DFT results

At the DFT-r2SCAN level, a (100) film of LaPtAuSi2 (about 11 Å thick (on the ordered crystal's own axes)) shows a work function of 4.1 eV.

According to DFT-r2SCAN, substitutional iron on the molybdenum site in tetragonal TiNbMo₂ (P4/mmm, No. 123) (1-in-16 replacement) has a substitution energy of 0.2 eV.

At the DFT-r2SCAN level, the (110) surface plane of tetragonal CaScSe₂ (P4/mmm, No. 123) (14.0 Å thin film) shows a calculated band gap of 0.0 eV.

At the Stillinger-Weber (force field) level, the (100) surface plane of orthorhombic Cd₂Zn₃S₄Se (Imm2, No. 44) (7.9 Å thin film) shows a surface energy of 1.0 J/m².

According to vdW-DF2, a (0001) film of Co3Zn2Ge2 (about 13 Å thick (on the ordered crystal's own axes)) has a work function of 4.5 eV.

According to AM05, substitutional lead on the aluminum site in cubic Ta₃Al₂C (P4₁32, No. 213) (1-in-8 replacement) (remark: doubtful: it includes the strain energy of another functional's geometry) has a substitution energy of 2.4 eV.

According to optB88-vdW, hexagonal RbK₅AsBi (P6̄m2, No. 187) (remark: doubtful: it includes the strain energy of another functional's geometry) has a formation energy of -0.4 eV per atom.

According to DFT-HSE06, a 2D slab of SnBiSbTe₄ has an ionization energy of 5.2 eV.

According to DFT-r2SCAN, a neutral rhodium monovacancy (5-fold site) in tetragonal MgLa₂Rh₃Ge₄ (P4̄m2, No. 115) (calculated in a cell of 30 atoms) has a density of states within about 0.4 eV of the Fermi level of 0.577 states/eV per atom.

At the DFT-r2SCAN level, a neutral Ge vacancy (site 4 of 9) in Ge9Si7 (Cm) (48-atom cell) shows a mean outward shift of the defect site's first shell of neighbours of -0.211 Å and a largest shift of a host atom of 0.336 Å.

At the DFT (LDA) level, Mg3Y2CuAu (Amm2) shows a volume of 22 Å³ per atom.

At the DFT-PBEsol level, the (010) surface plane of orthorhombic HfRh₆Al₅ (Cmmm, No. 65) (18.9 Å thin film) shows a surface energy of 2.0 J/m².

At the DFT-r2SCAN level, a neutral V vacancy in MgVSiO5 (Cc) (32-atom cell) shows a calculated widest gap near the Fermi level of 0.975 eV and a calculated gap between filled and empty levels of 0.975 eV.

According to DFT-HSE06, the (110) surface plane of monoclinic Au₂Ag₇Ga₂ (C2/m, No. 12) (13.9 Å thin film) has a calculated band gap of 0.0 eV.

According to DFT-HSE06, the (11-20) surface of SrNiCuSi (R3m) (10.1 Å film) (remark: doubtful: it includes the strain energy of another functional's geometry) has a surface energy of 1.1 J/m².

According to DFT-r2SCAN, the (112̄0) surface plane of hexagonal Ti₄GaC₂Se (P6̄m2, No. 187) (7.8 Å thin film) has a mean distance to the nearest neighbour of 2.199 Å, a distance between the film's outermost nuclei of 7.663 Å and a shortest distance between two atoms of 2.029 Å.

According to DFT-r2SCAN, the (010) surface plane of orthorhombic Y₂ScRh₃ (Cmmm, No. 65) (14.1 Å thin film) has a surface energy of 1.3 J/m².

According to PET-OMat-S (machine-learned potential), monoclinic HfNb₆Mo₂ (C2/m, No. 12) has a volume of 18 Å³ per atom.

According to DFT-r2SCAN, the (010) surface plane of monoclinic Cs₂Li₃I₅ (C2/m, No. 12) (9.3 Å thin film) has an ionization energy of 6.0 eV.

At the DFT-PBEsol level, substitutional nitrogen on the oxygen site (site 4 of 4) in monoclinic MgO₈Cl₂ (P2₁/c, No. 14) (1-in-32 replacement) shows a net spin moment of the cell of 1 μB and a largest spin moment on one atom of 0.453 μB.

According to DFT-r2SCAN, the (101̄1) surface plane of hcp aluminium (6.5 Å thin film) has a density of states within about 0.2 eV of the Fermi level of 0.412 states/eV per atom.

At the DFT-r2SCAN level, Mg3Zn8Al (R3m) (remark: doubtful) shows a density of states within about 0.4 eV of the Fermi level of 0.251 states/eV per atom.

According to AM05, substitutional tellurium on the arsenic site (site 3 of 3) in orthorhombic Al₂PAs (Pmm2, No. 25) (1-in-6 replacement) has a calculated widest gap near the Fermi level of 0.880 eV and a calculated gap between filled and empty levels of 0.000 eV.

At the r2SCAN0 level, anti-Ruddlesden–Popper Ca₄Bi₂O shows a calculated widest gap near the Fermi level of 2.313 eV and a calculated gap between filled and empty levels of 2.313 eV.

At the rev-vdW-DF2 level, trigonal VSn₃Se₈ (P3̄m1, No. 164) shows a magnetic moment of 0.1 μB per atom.

At the DFT-PBEsol level, Mg substituting for Mo in MoB (C2/c) (1 in 14) shows a density of states within about 0.4 eV of the Fermi level of 0.412 states/eV per atom.

At the r2SCAN+rVV10 level, substitutional copper on the nickel site in η-carbide-type Ti₄Ni₂O (1-in-8 replacement) shows a substitution energy of 0.6 eV.

According to optB86b-vdW, monoclinic BaTiS₄ (C2/c, No. 15) (remark: doubtful: it includes the strain energy of another functional's geometry) has a formation energy of -1.5 eV per atom.

According to r2SCAN+D3(BJ), a neutral arsenic monovacancy (next to 1 Ga and 3 In) in tetragonal InGaAs₂ (I4̄2m, No. 121) (32-atom supercell, elemental reference states) has a formation energy of 2.8 eV.

At the HSE06+D3 level, a 2D slab of monoclinic ZrS₂Br₂ (C2/m, No. 12) (number of layers: 3) shows a mean distance to the nearest neighbour of 2.417 Å, a height between the outermost atoms of 17.39 Å and a mean spacing of the layers of 6.725 Å.

According to MACE-MPA-0 (machine-learned potential), a neutral scandium antisite on the silver site in tetragonal Sc₂PdAg (P4/mmm, No. 123) (32-atom supercell, elemental reference states) has a formation energy of 1.0 eV.

At the DFT-r2SCAN level, tetragonal ZrTiFe₂Ir₂Ga₂ (P4̄m2, No. 115) shows a volume of 14 Å³ per atom.